DFT results

When the reaction B(C2H5)3(g) + NH2* → NH(B(C2H5)2)* + C2H6(g) (exchange with a surface group; the two bonds swap partners) at a surface Ga atom on otherwise unpassivated GaN(10-10) surface (neighbouring N site occupied by H, cell area 1.32 nm²) is calculated with transition-state theory on r2SCAN+rVV10 (remark: not checked against measurements), the log10 k (s⁻¹) for barrier crossing starting from an intermediate, 700 °C is 7.5, the log10 k (s⁻¹) for barrier crossing starting from an intermediate, 900 °C is 8.5 and the log10 k (s⁻¹) for barrier crossing starting from an intermediate, 1100 °C is 9.1.
When an O atom (bonded to 1 In and 2 Ga; 3.25 Å from the defect) at an O vacancy holding two H (charge +2; as one H on metal and a hydroxyl; the missing O was bonded to 2 Ga and 1 Zn; nearest metals Ga at 1.7 Å, Zn at 2.1 Å, Ga at 2.9 Å, Ga at 3.1 Å and Zn at 3.3 Å) in amorphous In-Ga-Zn-O (In:Ga:Zn = 1:2:1) is calculated with LAK on r2SCAN geometries (remark: such values missed their lab check; a learned potential made the glass; includes a lasting rearrangement of the glass), the nuclear quadrupole coupling constant C_Q of ¹⁷O is 4.47 MHz.